Task: estimate the ωB97M-V/C-PCM//B3LYP-D4 result for the Si(NH₂)F₂-N(SiH₃)₂ + 2 HF reaction in water (Si–N cleavage, silicon nitride cluster model) (with 3 extra water molecules treated explicitly, 1 mol L⁻¹ preassembled etchant, via an associative pathway) (remark: this method missed its lab check; rough, as its top isn't a saddle; ωB97M-V's Si-N barriers are far below those from measured etch rates).
Answer: Δ‡G at 25 °C (greatest increase from the reactants or any preceding local minimum) 42.7 kJ mol⁻¹ and log10 of the pseudo-first-order Eyring rate constant per bond in s⁻¹ at 25 °C and 1 mol/L preassociated etchant 5.3

Q: What does LC-ωPBE-D3(BJ)/SMD//B3LYP-D4 give for Si–Si bond scission by aqueous OH⁻ in Si(OH)₃-Si(SiH₃)(GeH₃)₂ (SiGe cluster model) (3 added explicit waters, c(etchant) = 1 mol/L, along the associative path) (remark: this method missed its lab check)?
A: The Δ‡G at 25 °C (greatest increase from the reactants or any preceding local minimum) is 54.4 kJ mol⁻¹ and the base-10 logarithm of the per-bond Eyring rate in s⁻¹ at 25 °C and an etchant concentration of 1 mol L⁻¹ is 3.3.

Task: estimate the LC-ωPBE-D3(BJ)/SMD//B3LYP-D4 result for hydrolytic Si–N scission by the acid H₃O⁺(aq) in a Si(NHSiH₃)(NH₂)₂-NH₂ cluster representing silicon nitride (3 added explicit waters, c(etchant) = 1 mol/L, along the associative path) (remark: this method missed its lab check; ωB97M-V's Si-N barriers are far below those from measured etch rates).
Answer: Gibbs free energy barrier at 25 °C (largest rise from the reactants or any preceding minimum, including off-path minima) 29.7 kJ mol⁻¹

Q: What does r²SCAN-D4/SMD//B3LYP-D4 give for the aqueous oxidation of the Si-B bond of SiF3-BH3⁻ (a cluster model of boron-doped silicon) by peracetic acid (3 additional explicit water molecules, 1 M etchant, single-step oxidation, alternative to the lowest pathway found) (remark: this method missed its lab check)?
A: The Δ‡G at 25 °C (greatest increase from the reactants or any preceding local minimum) is 63.8 kJ mol⁻¹.

Q: What does r²SCAN-D4/SMD//B3LYP-D4 give for the Ge-N bond-breaking reaction in wet etching of an oxidized germanium nitride surface (modeled as the cluster GeF₃-NH₂) by aqueous HCl (microsolvated by 3 additional H2O, c(preassociated etchant) = 1 mol/L, competing associative path, not the lowest path found) (remark: this method missed its lab check)?
A: The Δ‡G at 25 °C (greatest increase from the reactants or any preceding local minimum) is 81.6 kJ mol⁻¹.

Q: What does LC-ωPBE-D3(BJ)/SMD//B3LYP-D4 give for Si–Sb bond cleavage in Si(OH)₃–SbH₂ (cluster model of Sb-doped Si) by aqueous HF₂⁻ (3 added explicit waters, c(etchant) = 1 mol/L, along the associative path) (remark: this method missed its lab check)?
A: The Δ‡G at 25 °C (greatest increase from the reactants or any preceding local minimum) is 57.6 kJ mol⁻¹ and the base-10 logarithm of the per-bond Eyring rate in s⁻¹ at 25 °C and an etchant concentration of 1 mol L⁻¹ is 2.7.

Q: What does r²SCAN-D4/SMD//B3LYP-D4 give for rupture of the Si–N linkage of Si(CH₃)(NH₂)₂-NHSiH₃ (a molecular model of SiCN) on attack by HF together with HCl in water (with 3 extra water molecules treated explicitly, 1 mol L⁻¹ preassembled etchant, via an associative pathway) (remark: this method missed its lab check; probably overstates the barrier, as another protonated group would leave first; ωB97M-V's Si-N barriers are far below those from measured etch rates)?
A: The Δ‡G at 25 °C (greatest increase from the reactants or any preceding local minimum) is 46.2 kJ mol⁻¹ and the log10 of the pseudo-first-order Eyring rate constant per bond in s⁻¹ at 25 °C and 1 mol/L preassociated etchant is 4.7.

Q: What does ωB97M-V/C-PCM//B3LYP-D4 give for the aqueous oxidation of the In-N bond of InCl2(H2O)-NH2 (a cluster model of InN) by Br2 (3 further explicit waters, etchant at 1 mol/L, multistep oxidation) (remark: this method missed its lab check; rough, as its top isn't a saddle; the metal has fewer neighbors than in many solids, so may react far more easily than its film; the metal may hold too few waters; ωB97M-V's barriers on metals are below measured ones)?
A: The Δ‡G at 25 °C (greatest increase from the reactants or any preceding local minimum) is 65.8 kJ mol⁻¹ and the base-10 logarithm of the per-bond Eyring rate in s⁻¹ at 25 °C and an etchant concentration of 1 mol L⁻¹ is 1.3.

Q: What does LC-ωPBE-D3(BJ)/SMD//B3LYP-D4 give for H₃PO₄-mediated Ge–O bond scission in the GeO₂ model cluster Ge(OGeH₃)₂(OH)-OGeH₃ in water (3 added explicit waters, c(etchant) = 1 mol/L, along the associative path) (remark: this method missed its lab check)?
A: The Δ‡G at 25 °C (greatest increase from the reactants or any preceding local minimum) is 38.3 kJ mol⁻¹ and the base-10 logarithm of the per-bond Eyring rate in s⁻¹ at 25 °C and an etchant concentration of 1 mol L⁻¹ is 6.1.

Task: estimate the ωB97M-V/SMD//B3LYP-D4 result for the aqueous oxidation of the Ge-Si bond of GeH2(OH)-SiH3 (a cluster model of SiGe) by peracetic acid with HF (3 further explicit waters, etchant at 1 mol/L, its parts already together, multistep oxidation) (remark: this method missed its lab check; ωB97M-V's barriers for Ge and SiGe are far above those from measured etch rates).
Answer: Δ‡G at 25 °C (greatest increase from the reactants or any preceding local minimum) 86.4 kJ mol⁻¹ and log10 of the pseudo-first-order Eyring rate constant per bond in s⁻¹ at 25 °C and 1 mol/L preassociated etchant -2.3

Task: estimate the r²SCAN-D4/SMD//B3LYP-D4 result for water attack on the SiN_x model cluster SiF₃-NHSiF₃ in the aqueous phase with rupture of the Si–N bond (associative mechanism, in pure water, 3 extra water molecules treated explicitly) (remark: this method missed its lab check; ωB97M-V's Si-N barriers are far below those from measured etch rates).
Answer: Δ‡G at 25 °C (greatest increase from the reactants or any preceding local minimum) 29.3 kJ mol⁻¹ and common logarithm of the transition-state theory (TST) rate per bond per second in pure water at 25 °C 7.7

Task: estimate the ωB97M-V/SMD//B3LYP-D4 result for the NH₃-promoted aqueous hydrolysis of SiF₃-H at the Si-H bond (3 added explicit waters, c(etchant) = 1 mol/L, along the associative path) (remark: this method missed its lab check).
Answer: Δ‡G at 25 °C (greatest increase from the reactants or any preceding local minimum) 92.2 kJ mol⁻¹, base-10 logarithm of the per-bond Eyring rate in s⁻¹ at 25 °C and an etchant concentration of 1 mol L⁻¹ -3.4 and log10 of the dilute-limit bimolecular TST rate constant per bond in M⁻¹ s⁻¹ at 25 °C 4.1

Task: estimate the LC-ωPBE-D3(BJ)/SMD//B3LYP-D4 result for nucleophilic cleavage of the Si–Br bond in Si(SiH₃)₃–Br (a cluster model for Si following a halogen etch) by the F⁻ anion in aqueous media (2 added explicit waters, c(etchant) = 1 mol/L, along the associative path) (remark: this method missed its lab check; rough, as its top isn't a saddle).
Answer: Δ‡G at 25 °C (greatest increase from the reactants or any preceding local minimum) 32.0 kJ mol⁻¹ and base-10 logarithm of the per-bond Eyring rate in s⁻¹ at 25 °C and an etchant concentration of 1 mol L⁻¹ 7.2

Task: estimate the PBE0-D3(BJ)/SMD//B3LYP-D4 result for aqueous-phase scission of the tungsten–oxygen bond in WO₂(OH)-OWO₂OH (a molecular model for WO₃) by the HF₂⁻ ion (1 further explicit water, etchant at 1 mol/L, an alternative to the lowest path found, direct path with no adduct) (remark: this method missed its lab check; the metal has fewer neighbors than in many solids, so may react far more easily than its film; the metal may hold too few waters; with so few waters the barrier may be far off; ωB97M-V's barriers on metals are below measured ones; forms with a further bridge, which can be much lower, were left out).
Answer: Δ‡G at 25 °C (greatest increase from the reactants or any preceding local minimum) 22.6 kJ mol⁻¹

Q: What does r²SCAN-D4/SMD//B3LYP-D4 give for low-k OSG Si-O scission by HF with HCl (aqueous, cluster model Si(CH₃)₂(OH)-OSi(OH)₃) (with 3 extra water molecules treated explicitly, 1 mol L⁻¹ preassembled etchant, via an associative pathway) (remark: this method missed its lab check)?
A: The Δ‡G at 25 °C (greatest increase from the reactants or any preceding local minimum) is 54.1 kJ mol⁻¹ and the log10 of the pseudo-first-order Eyring rate constant per bond in s⁻¹ at 25 °C and 1 mol/L preassociated etchant is 3.3.

Q: What does ωB97M-V/C-PCM//B3LYP-D4 give for aqueous-phase scission of the silicon–oxygen bond in SiF₃-OSiH₃ (a molecular model for SiO₂) by the OH⁻ ion (6 added explicit waters, c(etchant) = 1 mol/L, along the associative path) (remark: this method missed its lab check)?
A: The Δ‡G at 25 °C (greatest increase from the reactants or any preceding local minimum) is 55.2 kJ mol⁻¹ and the base-10 logarithm of the per-bond Eyring rate in s⁻¹ at 25 °C and an etchant concentration of 1 mol L⁻¹ is 3.1.

Task: estimate the r²SCAN-D4/SMD//B3LYP-D4 result for the Si(CH₃)₂(OH)-OH + H2O reaction (aqueous, H₃PO₄-assisted, Si-O cleavage, low-k OSG cluster model) (3 more waters included explicitly, 1 mol dm⁻³ etchant, proceeds directly with no adduct) (remark: this method missed its lab check).
Answer: Δ‡G at 25 °C (greatest increase from the reactants or any preceding local minimum) 83.6 kJ mol⁻¹ and base-10 logarithm of the per-bond Eyring rate in s⁻¹ at 25 °C and an etchant concentration of 1 mol L⁻¹ -1.9

Q: What does PBE0-D3(BJ)/SMD//B3LYP-D4 give for the aqueous oxidation of the In-Sb bond of In(OH)2(H2O)-SbH2 (a cluster model of InSb) by Br2 (3 further explicit waters, etchant at 1 mol/L, an alternative to the lowest path found, one-step oxidation) (remark: this method missed its lab check; the metal has fewer neighbors than in many solids, so may react far more easily than its film; the metal may hold too few waters; ωB97M-V's barriers on metals are below measured ones)?
A: The Δ‡G at 25 °C (greatest increase from the reactants or any preceding local minimum) is 0.0 kJ mol⁻¹.

Task: estimate the ωB97M-V/SMD//B3LYP-D4 result for the zirconium silicate model compound SiF₃-OZr(OH)₃ undergoing Si–O cleavage by HF₂⁻ in aqueous medium (3 additional explicit H₂O, etchant at 1 mol L⁻¹, alternative pathway (associative) rather than the lowest found) (remark: this method missed its lab check; the metal has fewer neighbors than in many solids, so may react far more easily than its film; the metal may hold too few waters; forms with a further bridge, which can be much lower, were left out).
Answer: Δ‡G at 25 °C (greatest increase from the reactants or any preceding local minimum) 62.7 kJ mol⁻¹

Task: estimate the ωB97M-V/SMD//B3LYP-D4 result for the aqueous cleavage of the Sn-O bond of Sn(OH)3-OIn(OH)2(H2O) (a cluster model of an oxide of In, Ga, Zn or Sn, such as IGZO or ITO) by acid hydrolysis with H3O⁺ (3 additional explicit water molecules, 1 M etchant, hydrolysis) (remark: this method missed its lab check; the metal has fewer neighbors than in many solids, so may react far more easily than its film; the metal may hold too few waters; ωB97M-V's barriers on metals are below measured ones; forms with a further bridge, which can be much lower, were left out).
Answer: Δ‡G at 25 °C (greatest increase from the reactants or any preceding local minimum) 56.5 kJ mol⁻¹ and base-10 logarithm of the per-bond Eyring rate in s⁻¹ at 25 °C and an etchant concentration of 1 mol L⁻¹ 2.9

Q: What does r²SCAN-D4/SMD//B3LYP-D4 give for H₃PO₄-mediated Al–N bond scission in the AlN model cluster Al(OH)₂(H₂O)-NH₂ in water (3 additional explicit waters, etchant concentration 1 mol L⁻¹, via initial coordination of the entering ligand to the metal, not the lowest route located) (remark: this method missed its lab check; the metal has fewer neighbors than in many solids, so may react far more easily than its film; the metal may hold too few waters; ωB97M-V's barriers on metals are below measured ones)?
A: The Δ‡G at 25 °C (greatest increase from the reactants or any preceding local minimum) is 41.3 kJ mol⁻¹.

Task: estimate the ωB97M-V/SMD//B3LYP-D4 result for the NH₃-assisted H₂O₂ oxidation of the Si-Si bond of the Si model cluster Si(SiH₃)₃-SiH₃ in aqueous solution (3 extra explicit H2O, preassociated etchant at 1 mol/L, multistep oxidation) (remark: this method missed its lab check).
Answer: Δ‡G at 25 °C (greatest increase from the reactants or any preceding local minimum) 76.2 kJ mol⁻¹ and log10 of the pseudo-first-order Eyring rate constant per bond in s⁻¹ at 25 °C and 1 mol/L preassociated etchant -0.6

Task: estimate the PBE0-D3(BJ)/SMD//B3LYP-D4 result for the reaction of water with Si(OH)₃–CH₂SiH₃ (model compound for SiC or SiCO) that cleaves the Si–C linkage in aqueous solution (associative mechanism, in pure water, 6 extra water molecules treated explicitly) (remark: this method missed its lab check).
Answer: Δ‡G at 25 °C (greatest increase from the reactants or any preceding local minimum) 166.2 kJ mol⁻¹ and common logarithm of the transition-state theory (TST) rate per bond per second in pure water at 25 °C -16.3

Q: What does r²SCAN-D4/SMD//B3LYP-D4 give for the aqueous cleavage of the Ge-Si bond of GeH(SiH3)(OH)-SiH3 (a cluster model of SiGe) by water (helped by NH3) (3 further explicit waters, etchant at 1 mol/L, an alternative to the lowest path found, direct path with no adduct) (remark: this method missed its lab check; ωB97M-V's barriers for Ge and SiGe are far above those from measured etch rates)?
A: The Δ‡G at 25 °C (greatest increase from the reactants or any preceding local minimum) is 117.5 kJ mol⁻¹.